With r²SCAN, we obtain for the (001) surface of chalcopyrite CdGeP2 (I-42d) (ending in half a plane of P over CdGe) a γ_surf of 0.8 J/m^2.
With r²SCAN, we obtain for the (111) facet of Mn3Co20B6 (Fm-3m, No. 225) (terminated by Co over Mn) a work function of 4.6 eV.